Within PBEsol, Ti$_{2}$Fe$_{2}$Rh$_{2}$AlGa (#115) is found to have a lowest optical phonon at the zone centre (negative if imaginary) of 148.8 cm⁻¹.
Within MACE-MPA-0 (machine-learned potential), CsCoS$_{2}$ (#160) is found to have a lowest optical phonon at the zone centre (negative if imaginary) of 67.59 cm⁻¹.
Within PBEsol, PbZrS$_{3}$ (#221) is found to have a lowest optical phonon at the zone centre (negative if imaginary) of -123.8 cm⁻¹, an onset of strong absorption (10 per μm) of 1.297 eV, a reflectance at 589 nm of 50.66 %, a refractive index at 589 nm of 4.053, an extinction coefficient at 589 nm of 2.707 and a refractive index at 193 nm of 1.372.
hcp Ni (-1% equibiaxial strain in (10$\bar{1}$0)) was studied in PBEsol, where its lowest optical phonon at the zone centre (negative if imaginary) equals 145.4 cm⁻¹.
Within r2SCAN, CsGeBiI$_{6}$ (#149) is found to have a lowest optical phonon at the zone centre (negative if imaginary) of 18.38 cm⁻¹, a mean electronic relative permittivity of 4.251 and a long-wavelength refractive index (mean over directions) of 2.062.
Within SevenNet-l3i5 (machine-learned potential), Cs$_{2}$AuIrCl$_{6}$ (#225) is found to have a lowest optical phonon at the zone centre (negative if imaginary) of 20.36 cm⁻¹.
Within r2SCAN+D3(BJ), CH3F2NOS (P-1) is found to have a lowest optical phonon at the zone centre (negative if imaginary) of 37.48 cm⁻¹.
HfZrN2O (I4mm) was studied in SevenNet-0+D3(BJ) (machine-learned potential), where its lowest optical phonon at the zone centre (negative if imaginary) equals 131.6 cm⁻¹.
Within PET-OMat-S (machine-learned potential), CaSnS2 (P4/mmm) is found to have a lowest optical phonon at the zone centre (negative if imaginary) of -61.98 cm⁻¹.
Within SevenNet-0 (machine-learned potential), Ti$_{6}$MnCo (#139) is found to have a lowest optical phonon at the zone centre (negative if imaginary) of 78.53 cm⁻¹.
Y2Pt3PdZn2 (P3m1) was studied in PET-OMAD-S (machine-learned potential), where its lowest optical phonon at the zone centre (negative if imaginary) equals 59.16 cm⁻¹.
Within PET-MAD-S 1.6 (machine-learned potential), Ag3Sn5 (Pmmm) is found to have a lowest optical phonon at the zone centre (negative if imaginary) of -36.09 cm⁻¹.
PtRh$_{4}$ (#87) was studied in PBEsol, where its lowest optical phonon at the zone centre (negative if imaginary) equals 157.2 cm⁻¹.
MgMnCoPt (#216) was studied in MACE-MPA-0 (machine-learned potential), where its lowest optical phonon at the zone centre (negative if imaginary) equals 159.7 cm⁻¹.
Within PBEsol, fergusonite YTaO$_{4}$ (#15) is found to have a lowest optical phonon at the zone centre (negative if imaginary) of 116.8 cm⁻¹, a mean electronic relative permittivity of 4.735 and a long-wavelength refractive index (mean over directions) of 2.176.
Within PBEsol, Mg$_{2}$Fe$_{3}$In (#166) is found to have a lowest optical phonon at the zone centre (negative if imaginary) of 102.6 cm⁻¹.
Within PET-MAD-S 1.6 (machine-learned potential), Hg2Zn3S4Se (I-4m2) is found to have a lowest optical phonon at the zone centre (negative if imaginary) of 21.65 cm⁻¹.
CrNi$_{8}$ (#139) was studied in PET-OMat-S (machine-learned potential), where its lowest optical phonon at the zone centre (negative if imaginary) equals 177.5 cm⁻¹.
Within SevenNet-l3i5 (machine-learned potential), IrCu8 (I4/mmm) is found to have a lowest optical phonon at the zone centre (negative if imaginary) of 111.9 cm⁻¹.
C16H10O4S10 (P-1) (at 1 GPa) was studied in PET-MAD-S 1.6+D3(BJ) (machine-learned potential), where its lowest optical phonon at the zone centre (negative if imaginary) equals 45.00 cm⁻¹.
Within PBEsol, Lu$_{2}$CuO$_{4}$ (#139) is found to have a lowest optical phonon at the zone centre (negative if imaginary) of 62.14 cm⁻¹.
Within MACE-MPA-0 (machine-learned potential), PbZnS$_{2}$ (#123) is found to have a lowest optical phonon at the zone centre (negative if imaginary) of -145.2 cm⁻¹.
XeF4 (I4/m) (at 2 GPa) was studied in PBEsol+D3(BJ), where its lowest optical phonon at the zone centre (negative if imaginary) equals 159.5 cm⁻¹.
YRu (#166) was studied in PET-OMAD-S (machine-learned potential), where its lowest optical phonon at the zone centre (negative if imaginary) equals 124.6 cm⁻¹.
Ag2CuAl5 (Cmmm) was studied in PET-MAD-S 1.6 (machine-learned potential), where its lowest optical phonon at the zone centre (negative if imaginary) equals 55.89 cm⁻¹.
Within PET-MAD-S 1.6 (machine-learned potential), Ga$_{2}$Al$_{4}$N$_{5}$As (#8) is found to have a lowest optical phonon at the zone centre (negative if imaginary) of 108.6 cm⁻¹.
Within MACE-MPA-0 (machine-learned potential), Pb5SSe3Te (I4mm) is found to have a lowest optical phonon at the zone centre (negative if imaginary) of -62.58 cm⁻¹.
Ta$_{3}$Mn$_{8}$Zn (#156) was studied in MACE-MPA-0 (machine-learned potential), where its lowest optical phonon at the zone centre (negative if imaginary) equals 67.50 cm⁻¹.
Pt$_{3}$AgCu$_{2}$Al$_{2}$ (#47) was studied in PBEsol, where its lowest optical phonon at the zone centre (negative if imaginary) equals 71.26 cm⁻¹.
Within r2SCAN+D3(BJ), Cs2CdTiO4 (I-4) is found to have a lowest optical phonon at the zone centre (negative if imaginary) of 44.57 cm⁻¹, a mean electronic relative permittivity of 3.418, a long-wavelength refractive index (mean over directions) of 1.849 and a birefringence (extraordinary less ordinary index) of -0.044.
MoPd$_{3}$ (#194) was studied in PET-OMat-S (machine-learned potential), where its lowest optical phonon at the zone centre (negative if imaginary) equals 83.20 cm⁻¹.
Within PBEsol, Sr4Bi2Se (I4/mmm) is found to have a lowest optical phonon at the zone centre (negative if imaginary) of -27.94 cm⁻¹.